Calculated properties

r2SCAN gives a Ga atom (neighbours O at 1.82, 1.84 and 1.86 Å; H at 1.60 Å; nearest metal Ga at 3.09 Å; 1.6 Å from the defect) at an O vacancy holding one H (charge +1; as H on metal; the missing O was bonded to 2 In and 1 Ga; nearest metals Ga at 1.8 Å, In at 2.3 Å, In at 2.4 Å, Ga at 3.3 Å and In at 3.4 Å) in amorphous InGaZnO4 with a low mass density of 5.24 g cm⁻³ (remark: such values missed their lab check; a learned potential made the glass) a ⁷¹Ga QCC (C_Q) of 15.2 MHz and an electric field gradient asymmetry parameter of 0.89.